When a Si atom (bonded to 2 H and 2 Cl, and to O of the surface) of intact adsorbed SiH2Cl2 on AlN(10-10), with one OH on each top Al and one H on each top N (coverage 1.08 per nm²) is calculated with HSE06 ΔSCF on r2SCAN+rVV10 geometries (remark: not checked against measurements; the surface is metastable, as it has a lower form), the Si 2p3/2 core-level shift relative to Si bonded to 2 H and 2 Cl in gas-phase SiH2Cl2 is -1.93 eV.
We ran PBEsol ΔSCF on r2SCAN+rVV10 geometries on a Si atom (in F3Si; bonded to 3 F, and to O of the surface) of reacted SiF4 (split into F3Si (on O and Ti) and F (on Ti)) on clean (101)-oriented anatase-type TiO2 surface (areal coverage of 0.86 per square nanometer) (remark: not checked against measurements; other products may be lower) and found that its Si 2p3/2 XPS peak shift in binding energy, referenced to Si with 4 bonded F neighbours in SiF4 vapour is -2.46 eV.
We ran r2SCAN ΔSCF on r2SCAN+rVV10 geometries on a Si atom (bonded to 2 H and 2 N) of intact adsorbed SiH2(NEt2)2 on non-crystalline Al2O3 carrying 7.2 OH per nm² of surface (areal coverage of 0.45 per square nanometer) (remark: not checked against measurements; one small patch, and a learned potential made the glass; the surface is metastable, as it has a lower form) and found that its Si 2p3/2 core-level binding-energy shift relative to Si bonded to 2 H and 2 N in gaseous SiH2(NEt2)2 is 0.31 eV, its initial-state part of the Si 2p3/2 shift (relative to Si bonded to 2 H and 2 N in gaseous SiH2(NEt2)2) is 1.20 eV and its final-state (screening) part of the Si 2p3/2 shift (relative to Si bonded to 2 H and 2 N in gaseous SiH2(NEt2)2) is -0.89 eV.